Calculations on an inhibitor layer of 1-octanethiol (bound by OctSH + OH* → C8H17S* + H2O) on amorphous Al2O3 with 7.2 OH per nm² (1.11 nm² cell, 0.9 molecules per nm²) with r2SCAN+rVV10 (remark: one patch of a glass that a learned potential made; the slab has a lower form) yield an average sulfur–aluminum distance for the bonds that attach the adsorbate to the surface of 2.21 Å, an average total Bader charge of the largest chemisorbed fragment of a molecule of -0.81 e and a Δμz of the cell relative to the uninhibited surface, with z along the outward normal and positive meaning positive end outward of -0.10 e Å.